We ran HSE06 on Al<sub>3</sub>AuRh<sub>2</sub>Hf<sub>3</sub> (No. 189) and found that its computed band gap is 0.00 eV.
When NiPtFeMn (No. 99) is calculated with rSCAN (remark: not the ground state), the computed band gap is 0.00 eV.
We ran PBEsol on AlCr (No. 227) and found that its computed band gap is 0.46 eV.
When InY<sub>3</sub>Mg<sub>2</sub> (No. 164) is calculated with HSE06, the computed band gap is 0.00 eV.